r²SCAN run on IrIn2 [Fm-3m], neutral Ir-on-In antisite, 24-atom cell finished: DOS within ~0.4 eV of E_F = 0.574 states/eV per atom
vdW-DF run on IrZnGa4 [#140], neutral vacant Ir site, 24-atom cell finished: DOS within ~0.4 eV of E_F = 0.398 states/eV per atom
PBEsol run on Ta2Pd [#69], Nb incorporated on the Ta sublattice, 1 in 18 finished: DOS within ~0.4 eV of E_F = 0.759 states/eV per atom
r2SCAN+rVV10 run on Ni8Sn2Sb [#71] finished: DOS within ~0.4 eV of E_F = 0.749 states/eV per atom
PBEsol run on WAs2 [C2/m], Nb substituting for W, 1 in 12 finished: DOS within ~0.4 eV of E_F = 0.408 states/eV per atom
PBEsol run on CaLa2Cu4Si4 [Immm], neutral Cu vacancy (4-fold site), 33-atom cell finished: DOS within ~0.4 eV of E_F = 0.489 states/eV per atom
PBEsol run on AuAgSb [#216], neutral C interstitial, 24-atom cell finished: DOS within ~0.4 eV of E_F = 0.363 states/eV per atom
r²SCAN run on BaZnGa [#194], Ca incorporated on the Ba sublattice, 1 in 8 finished: DOS within ~0.4 eV of E_F = 0.766 states/eV per atom
rev-vdW-DF2 run on ordered WGe0.75Si1.25 [#38], As incorporated on the Si sublattice (next to 3 Ge, 2 Si and 5 W), 1 in 15 finished: DOS within ~0.4 eV of E_F = 0.195 states/eV per atom
r2SCAN+D3(BJ) run on Ni2PTe2 [#194], Fe incorporated on the Ni sublattice, 1 in 12 finished: DOS within ~0.4 eV of E_F = 0.532 states/eV per atom
OFR2 run on UNi4In [#216], Pb incorporated on the In sublattice, 1 in 4 finished: DOS within ~0.4 eV of E_F = 1.211 states/eV per atom, spin polarization near the Fermi level = 39.82 %, largest on-site spin moment = 1.199 Bohr magnetons
HSE06 run on LaPtSn2 [#11], Al incorporated on the Sn sublattice (site 1 of 3), 1 in 16 finished: DOS within ~0.4 eV of E_F = 0.307 states/eV per atom